[HSE] Mg3CdO4 (space group Pmn2_1), Hg replacing Cd, 1 out of 4 (remark: doubtful: it includes the strain energy of another functional's geometry): substitutional energy = 1.8 eV